Simulation summary

According to HSE06 on r²SCAN+rVV10 geometries, antipolar orthorhombic (Pbca) Hf0.5Zr0.5O2 co-doped with 3.12 cat.% Lu and 3.12 cat.% Ta (stress-free, Hf15Zr15LuTaO64 SQS supercell, one configuration) (remark: not checked against measurements) has a total energy difference with respect to the polar Pca2_1 polymorph of -10.6 meV per formula unit.
According to r2SCAN meta-GGA, antipolar orthorhombic (Pbca) Hf0.5Zr0.5O2 with Pb on 3.12% of the cation sites and compensating vacancies on 1.56% of the O sites (stress-free, one quasi-random Zr16Hf15PbO63 cell) (remark: not checked against measurements) has a total energy difference with respect to the polar Pca2_1 polymorph of -9.1 meV per formula unit.
At the r2SCAN meta-GGA level, ZrO2 (tetragonal, P42/nmc) with [Y] = 6.25% of cation sites, compensating [V_O] = 1.56% of O sites and the dopants filling consecutive cation planes normal to the FE-phase b axis one by one (Zr30Y2O63 supercell, cell shape and volume relaxed to zero stress) (remark: the same calculation in r2SCAN+rVV10 missed its lab check) shows a total energy difference with respect to the polar Pca2_1 polymorph of 9.9 meV per formula unit.
At the HSE06 on r²SCAN+rVV10 geometries level, tetragonal (P42/nmc) HfO2:Y,F with Y at a cation-site fraction of 3.12% and F at an anion-site fraction of 1.56% (stress-free, Hf31YO63F SQS supercell, one configuration) (remark: the same calculation in r2SCAN+rVV10 missed its lab check) shows a total energy difference with respect to the polar Pca2_1 polymorph of 75.0 meV per formula unit.
According to HSE06 on r²SCAN+rVV10 geometries, a tetragonal (P42/nmc) ZrO2 supercell with 6.25 La atoms per 100 cation sites and 1.56 compensating vacancies per 100 O sites, with the dopants filling consecutive cation planes stacked along [001] of the polar phase (Zr30La2O63 supercell, cell shape and volume relaxed to zero stress) (remark: the same calculation in r2SCAN+rVV10 missed its lab check) has a total energy difference with respect to the polar Pca2_1 polymorph of 1.7 meV per formula unit.
According to DFT-LDA, tetragonal (P42/nmc) ZrO2:Ga,F with Ga at a cation-site fraction of 6.25% and F at an anion-site fraction of 3.12% (stress-free, Zr30Ga2O62F2 SQS supercell, one configuration) (remark: the same calculation in r2SCAN+rVV10 missed its lab check) has a total energy difference with respect to the polar Pca2_1 polymorph of -6.7 meV per formula unit.
At the r²SCAN+rVV10 level, Sc-substituted Pbca Hf0.5Zr0.5O2 (antipolar orthorhombic), Sc/(all cations) = 18.8%, compensating O vacancy site fraction = 4.69% (stress-free, Hf13Zr13Sc6O61 SQS supercell, one configuration) (remark: not checked against measurements; the polar phase is strongly distorted; a more distorted form of the stress-free polar phase is lower) shows a total energy difference with respect to the polar Pca2_1 polymorph of -8.8 meV per formula unit.
According to DFT-LDA, Lu/Nb co-doped tetragonal ZrO2 (P42/nmc) with 6.25% Lu and 6.25% Nb on the cation sites (stress-free, Zr28Lu2Nb2O64 SQS supercell, one configuration) (remark: the same calculation in r2SCAN+rVV10 missed its lab check) has a total energy difference with respect to the polar Pca2_1 polymorph of 5.1 meV per formula unit.
At the r2SCAN meta-GGA level, Ga/Ta co-doped tetragonal Hf0.5Zr0.5O2 (P42/nmc) with 6.25% Ga and 6.25% Ta on the cation sites (stress-free, Hf14Zr14Ga2Ta2O64 SQS supercell, one configuration) (remark: the same calculation in r2SCAN+rVV10 missed its lab check; the tetragonal cell has distorted in this method) shows a total energy difference with respect to the polar Pca2_1 polymorph of 16.4 meV per formula unit.
At the r2SCAN meta-GGA level, monoclinic HfO2 of space group P21/c doped with Al at a 12.5% cation-site fraction and F at a 6.25% anion-site fraction (stress-free, Hf28Al4O60F4 SQS supercell, one configuration) (remark: not checked against measurements; a more distorted form of the stress-free polar phase is lower) shows a total energy difference with respect to the polar Pca2_1 polymorph of -70.7 meV per formula unit.
At the DFT (PBEsol) level, P21/c-phase ZrO2 with 6.25% of cation sites Al, 6.25% of cation sites Y and 3.12% of O sites vacant to compensate charge (stress-free, Zr28Al2Y2O62 SQS supercell, one configuration) (remark: not checked against measurements; a more distorted form of the stress-free polar phase is lower) shows a total energy difference with respect to the polar Pca2_1 polymorph of -53.4 meV per formula unit.
According to r²SCAN+rVV10, ZrO2, tetragonal, S.G. P42/nmc, 25% of cation sites occupied by Sn (stress-free, Zr24Sn8O64 SQS supercell, one configuration) (remark: this method missed its lab check; the tetragonal cell is distorted, and is tetragonal only on average) has a total energy difference with respect to the polar Pca2_1 polymorph of 10.8 meV per formula unit.